{"formula": "monoclinic HfO2", "sg": "P21/c", "case": "Co on Hf's site, net spin 2 μB at charge +1 and 3 μB at charge 0, in a metastable form at charge 0", "xc": "DD-r²SCAN", "remark": "the same atoms are lower as another defect; the spin is unsure; a lower electronic state was found; such values missed their lab check", "emission width at 0 K (electron capture at charge +1) [eV]": 0.60}